First-principles data

amorphous InGaZnO4 of low density (5.53 g/cm³), O atom (bonded to 3 In and 1 Zn; 3.68 Å from the defect) at interstitial H (charge -1; as a hydroxyl; nearest metals Ga at 2.4 Å, In at 2.6 Å, In at 2.8 Å, Ga at 2.8 Å and In at 2.8 Å) by LAK on r2SCAN geometries (remark: such values missed their lab check; a learned potential made the glass; the structure isn't a minimum in HSE06; metals trap two of the electrons, and in HSE06 such forms are almost never as stable as charge +1; includes a lasting rearrangement of the glass; the sign means little, as η is near 1) → ¹⁷O quadrupolar coupling constant C_Q 3.67 MHz
amorphous Al2O3 with 7.2 OH per nm², reaction Hf(OtBu)4 → Hf(OtBu)3* + OtBu* (Hf(OtBu)4 = tetrakis(tert-butoxo)hafnium), 2.22 nm² cell by r2SCAN+rVV10 (remark: not checked against measurements; one patch of a glass that a learned potential made; other bonds change too; the slab has a lower form) → energy of the adsorbed products relative to the separated reactants, with surface annealing -2.06 eV
cubic tantalum [Im-3m], point defect O<sub>i</sub>, at 1 bar O<sub>2</sub>, assuming no compound formation by r2SCAN+rVV10 on rescaled r2SCAN geometries (remark: the same calculation in r2SCAN missed its lab check on heats of solution; beyond the dilute limit, so only a formal value) → base-10 logarithm of the solid solubility of oxygen at 100 °C in atoms per matrix atom 53.5, base-10 logarithm of the solid solubility of oxygen at 400 °C in atoms per matrix atom 27.8, base-10 logarithm of the solid solubility of oxygen at 800 °C in atoms per matrix atom 16.0
antiparallel-stacked bilayer PtS<sub>2</sub> (AbC CbA), vertical pressure P<sub>z</sub> = 4 GPa, site labels in bottom-up order, uppercase anions by HSE06-D3(BJ) on r2SCAN+rVV10 geometries (remark: not checked against measurements; sensitive to the layer spacing, which this method didn't relax) → energy (enthalpy) with respect to AbC AcB stacking 384.16 meV per unit cell